Within r²SCAN+U+rVV10 shifted to the HSE06 gap, NiTl₃Na₃Br₈ (R-3m) is found to have a direct absorption edge (α = 1 μm⁻¹) of 3.86 eV, a calculated absorption onset energy minus bandgap of 0.98 eV, a direct absorption edge (α = 10 μm⁻¹) of 4.84 eV, a direct-transition absorption coefficient α(589 nm) of 0.00 per μm and a maximum theoretical PV efficiency for a 0.5-micrometer-thick absorber (direct absorption only) of 0.9 %.
C₉H₁₀ (P2₁/c) was studied in r²SCAN+rVV10 shifted to the HSE06 gap, where its direct absorption edge (α = 1 μm⁻¹) equals 4.09 eV, its calculated absorption onset energy minus bandgap equals 0.05 eV, its direct absorption edge (α = 10 μm⁻¹) equals 4.19 eV, its direct-transition absorption coefficient α(589 nm) equals 0.00 per μm and its maximum theoretical PV efficiency for a 0.5-micrometer-thick absorber (direct absorption only) equals 0.0 %.